Computed values

Task: estimate the HSE06 result for a (110)-oriented slab of LaCoPdP2 (~8 Å thick ({100} of the parent tetragonal lattice), outermost Co replaced by Ni).
Answer: density of states within about 0.2 eV of the Fermi level 0.366 states/eV per atom

Q: What does r²SCAN give for SrLaCu2As2 (P-3m1, trigonal)?
A: The lattice constant a is 4.191 Å, the lattice constant c is 8.636 Å, the density is 6.363 g/cm³, the mean distance to the nearest neighbour is 2.682 Å and the shortest distance between two atoms is 2.424 Å.

Q: What does PBEsol give for Ca4H3F5 (P-43m, cubic)?
A: The Poisson's ratio (Hill average) is 0.266, the longitudinal speed of sound in a polycrystal is 6.699 km/s, the transverse speed of sound in a polycrystal is 3.781 km/s and the elastic Debye temperature is 530.3 K.

Task: estimate the HISS result for an isolated sheet of MgAl2Se4.
Answer: electron affinity 3.12 eV

Q: What does HSE06 give for PdIn2(1 0 0) (I4/mcm, tetragonal) (film thickness 13.1 Å)?
A: The calculated band gap is 0.00 eV.

Q: What does HSE06 give for a neutral Cu-on-Pd antisite in Pd2CuIn (P4/mmm) (32-atom cell, from the pure elements) (remark: doubtful: it includes the strain energy of another functional's geometry)?
A: The formation energy is 1.10 eV.

Q: What does DD-r2SCANH give for BiSeCl (bismuth selenochloride) (P2_1/m, monoclinic)?
A: The calculated band gap is 1.87 eV.

Q: What does r2SCAN+D3(BJ) give for SrBi2O4 (C2/m, monoclinic)?
A: The calculated band gap is 3.04 eV.

Q: What does LDA give for a Cu substitutional on Fe in K2FeGeTe4 (I-42m, tetragonal) (sublattice concentration 1/4)?
A: The net spin moment of the cell is 12.99 μB and the largest spin moment on one atom is 3.361 μB.

Q: What does HSE06 give for the (010) surface of HfNb2TiO8 (Imm2) (10.1 Å film) (remark: doubtful: a label or description may not fit the structure that was computed)?
A: The work function is 4.25 eV.

Task: estimate the PBEsol result for ScZr2NbC4 (Imma, orthorhombic).
Answer: formation energy -0.78 eV per atom

Task: estimate the PBEsol result for a Pd substitutional on Pt (site 1 of 2) in RhPt3 (P4/mmm, tetragonal) (+2.4% biaxial strain in the (001) plane, 1/24 doping).
Answer: lattice constant a 3.977 Å, lattice constant c 3.763 Å, mean distance from the doped site to its 12 nearest neighbours 2.762 Å and change in volume per atom -0.112 %

Task: estimate the OFR2 result for ScRh3(1 1 1) (Pm-3m, cubic) (film thickness 4.5 Å).
Answer: calculated band gap 0.00 eV

Q: What does r2SCAN+D3(BJ) give for CaTaNO2 (I4/mcm, tetragonal)?
A: The electron effective mass is 0.37 electron masses.

Q: What does r2SCAN+D3(BJ) give for a Te substitutional on I in NaH2I (P2_1/m, monoclinic) (sublattice concentration 1/8)?
A: The substitution energy is 2.70 eV.

Task: estimate the PET-OMat-S (machine-learned potential) result for Ta4Rh5(1 0 0) (I4/mmm, tetragonal) (film thickness 12.6 Å).
Answer: surface energy 2.55 J/m²